{"compound": "Rh₂MnMg", "space_group": "Fm3̄m", "method": "r²SCAN", "calculated density [g/cm³]": 8.33, "cohesive energy (E_coh) [eV atom⁻¹]": 4.42, "DOS at the Fermi level [per eV per atom]": 0.528}
{"compound": "NiFe3O6", "space_group": "Pc", "method": "r2SCAN+U", "calculated density [g/cm³]": 5.40}
{"compound": "OsHoSr₂O₆", "space_group": "I4/m", "method": "r²SCAN", "calculated density [g/cm³]": 7.59, "energy above the convex hull of competing phases [meV/atom]": 8}
{"compound": "CsKNi2F6", "space_group": "P4/mmm", "method": "r2SCAN+U", "calculated density [g/cm³]": 4.85, "energy above the convex hull of competing phases [meV/atom]": 28}
{"compound": "Al₂LiB₂", "space_group": "R3̄m", "method": "r²SCAN", "calculated density [g/cm³]": 2.30, "energy above the convex hull of competing phases [meV/atom]": 70, "cohesive energy (E_coh) [eV atom⁻¹]": 4.33, "DOS at the Fermi level [per eV per atom]": 0.25}
{"compound": "FeKTe₂", "space_group": "I4̄m2", "method": "r2SCAN+rVV10", "calculated density [g/cm³]": 4.65, "energy above the convex hull of competing phases [meV/atom]": 58, "cohesive energy (E_coh) [eV atom⁻¹]": 3.25}
{"compound": "Ni₂Sc₂GeTe", "space_group": "P4̄m2", "method": "PBE", "calculated density [g/cm³]": 6.27, "energy above the convex hull of competing phases [meV/atom]": 38, "cohesive energy (E_coh) [eV atom⁻¹]": 4.79}
{"compound": "CoAg₃F₆", "space_group": "C2/m", "method": "r2SCAN+U", "calculated density [g/cm³]": 6.14}
{"compound": "MnRbSe₂", "space_group": "I4̄m2", "method": "r²SCAN", "calculated density [g/cm³]": 4.36, "energy above the convex hull of competing phases [meV/atom]": 135, "cohesive energy (E_coh) [eV atom⁻¹]": 3.23, "DOS at the Fermi level [per eV per atom]": 0.43}
{"compound": "pyrite-type OsTe₂", "method": "r2SCAN+rVV10", "calculated density [g/cm³]": 11.19, "energy above the convex hull of competing phases [meV/atom]": -150, "cohesive energy (E_coh) [eV atom⁻¹]": 4.68, "DOS at the Fermi level [per eV per atom]": 0.02}
{"compound": "Eu₂CaBN₃", "space_group": "P4/mmm", "method": "r²SCAN", "calculated density [g/cm³]": 6.07, "energy above the convex hull of competing phases [meV/atom]": 15, "cohesive energy (E_coh) [eV atom⁻¹]": 5.10, "DOS at the Fermi level [per eV per atom]": 0.16}
{"compound": "InOF", "space_group": "Cmmm", "method": "r²SCAN", "calculated density [g/cm³]": 6.07, "energy above the convex hull of competing phases [meV/atom]": 70, "cohesive energy (E_coh) [eV atom⁻¹]": 4.27, "observed": "InOF (Fddd): density = 6.6 g/cm³"}